4H-SiC (space group P63mc), Mn on Si's site, 4H polytype, quasi-cubic (k) Si site, charge +1, 2 unpaired electrons, no free-carrier scattering, averaged over directions
functional: PBEsol (partly with r²SCAN force constants) + T-matrix and Boltzmann transport
remark: the same calculation in r2SCAN missed its lab check on dopants that give free carriers; the defect's scattering is probably a little low; leaves out scattering by the defect's spin or reorientation; from a small supercell, whose images affect the defect strongly
300 K lattice thermal conductivity at a defect density of 1E17 cm-3: 425 W/(m·K)
lattice thermal conductivity (LTC) with 1 × 10^18 defects/cm^3 at T = 300 K: 418 W/(m·K)
k_L (300 K, defect conc. 1e19 cm⁻³): 368 W/(m·K)
lattice contribution to the thermal conductivity at 300 K with 1 × 10²⁰ defects per cm³: 227 W/(m·K)
κ_L at 300 K with 1 × 10²¹ defects/cm³: 101 W/(m·K)